Simulation summary

Crystal  Symmetry  Functional  Remark  ΔH_f [eV/atom]
YCo2Ga2  No. 129  r2SCAN  doubtful: it includes the strain energy of another functional's geometry  -0.3